Calculated properties

| compound | space group | system | method | result |
|---|---|---|---|---|
| triclinic K₄O₄Th | P1̄ | temperature: 300 | r²SCAN | κ_L along the highest-κ direction at room temperature (r2SCAN, BTE) 1.34 W/m-K; isotropic average of the lattice thermal conductivity tensor at room temperature without isotopic disorder (phonon Boltzmann equation, r2SCAN meta-GGA) 1.17 W/m-K; four-phonon (4ph) share of scattering among the phonons responsible for heat transport at room temperature from the Peierls–Boltzmann equation in r2SCAN 11.3 %; Λ_50 at room temperature (phonon BTE, r2SCAN) 15.7 nm; phononic thermal conductivity κ_ph parallel to the crystallographic a axis at room temperature from the BTE at the r2SCAN level 1.19 W/m-K; r2SCAN lattice thermal conductivity κ_L in the b direction at room temperature from the phonon Boltzmann equation 1.19 W/m-K |
| hexagonal AlCu₂Dy | P6₃/mmc | - | r²SCAN | atomic volume 17.1 Å3/atom |